Computed values

CuGaI2Br2 (No. 5) was studied in r2SCAN+rVV10, where its electron effective mass equals 0.76 mₑ.

Within r2SCAN+rVV10, C9H11CdCl2NO6 (No. 2) is found to have an electron effective mass of 5.30 mₑ.